First-principles data

- Pt3Cu (space group P-6m2): PBE electronic density of states near the Fermi level (within about 0.2 eV) 1.091 states/eV per atom, mean magnitude of the group velocity on the Fermi surface 4.369 10⁵ m/s
- CuIn2 (space group Amm2), at a pressure of 0.5 GPa: PBEsol electronic density of states near the Fermi level (within about 0.2 eV) 0.383 states/eV per atom
- Pt2In3Ga (space group P-4m2), at 4.5 GPa: PBE electronic density of states near the Fermi level (within about 0.2 eV) 0.389 states/eV per atom
- Li3Ag (space group I4/mmm): PBE+D3(BJ) electronic density of states near the Fermi level (within about 0.2 eV) 0.360 states/eV per atom, mean magnitude of the group velocity on the Fermi surface 8.090 10⁵ m/s, VRH shear modulus G 12.04 GPa, polycrystalline Young's modulus (Hill) 32.07 GPa, total energy with respect to the P63/mmc structure -7.98 meV/atom, Hill-averaged Poisson ratio 0.332
- Ni2VSi (space group Pmm2): r2SCAN electronic density of states near the Fermi level (within about 0.2 eV) 0.691 states/eV per atom, mean magnitude of the group velocity on the Fermi surface 2.841 10⁵ m/s
- WC-type tantalum nitride, -4.5% biaxial strain parallel to (0001), zero out-of-plane strain: PBEsol electronic density of states near the Fermi level (within about 0.2 eV) 0.031 states/eV per atom, strain energy Es 135.6 meV/atom, half-trace of the in-plane stress tensor (compression negative) -49.93 GPa
- MnCuSSe, atomically thin sheet: r2SCAN (remark: not the ground state) electronic density of states near the Fermi level (within about 0.2 eV) 0.515 states/eV per atom, spin polarisation near the Fermi level 100 %, largest single-site spin moment (m_max) 3.661 Bohr magnetons
- RuIr4Co3 (space group P2): PBE electronic density of states near the Fermi level (within about 0.2 eV) 1.373 states/eV per atom, spin polarisation near the Fermi level -1.05 %, largest single-site spin moment (m_max) 1.452 Bohr magnetons
- WMoCuAl5 (space group P4/mmm), under biaxial strain of -0.8% in the (001) plane: LDA (remark: doubtful) electronic density of states near the Fermi level (within about 0.2 eV) 0.118 states/eV per atom
- Ti2MoCN2 (space group P3m1): MS2 electronic density of states near the Fermi level (within about 0.2 eV) 0.426 states/eV per atom
- fcc tin, ε_[111] = +1.2%, uniaxial: r2SCAN electronic density of states near the Fermi level (within about 0.2 eV) 0.500 states/eV per atom, mean magnitude of the group velocity on the Fermi surface 16.02 10⁵ m/s
- BiGaO2Te (space group I4mm), on the lattice of BiInO2Te: PBE electronic density of states near the Fermi level (within about 0.2 eV) 0.153 states/eV per atom
- Cd3CTe (space group Pmmm), at 4 GPa: PBEsol+SOC electronic density of states near the Fermi level (within about 0.2 eV) 0.231 states/eV per atom
- Ru2PtNi (space group P4/mmm), at the lattice parameters of Fe2PtNi: r2SCAN electronic density of states near the Fermi level (within about 0.2 eV) 0.974 states/eV per atom, mean magnitude of the group velocity on the Fermi surface 4.313 10⁵ m/s, spin polarisation near the Fermi level 0.82 %, largest single-site spin moment (m_max) 0.850 Bohr magnetons
- HfTi2N3 (space group I4/mmm): r2SCAN electronic density of states near the Fermi level (within about 0.2 eV) 0.365 states/eV per atom
- ScZrTaV (space group Pmm2): r2SCAN electronic density of states near the Fermi level (within about 0.2 eV) 0.959 states/eV per atom, mean magnitude of the group velocity on the Fermi surface 3.294 10⁵ m/s